First-principles data

low-density amorphous InGaZnO4 (4.75 g/cm³), Ga atom (bonded to 4 O; 2.68 Å from the defect) at interstitial H (charge -1; as H on metal; nearest metals In at 1.8 Å, Ga at 2.7 Å, Zn at 2.8 Å, Ga at 3.1 Å and In at 3.3 Å) by LAK on r2SCAN geometries (remark: such values missed their lab check; a learned potential made the glass; usually not the lowest form at this charge) → ⁷¹Ga NMR quadrupolar coupling parameter C_Q -14.4 MHz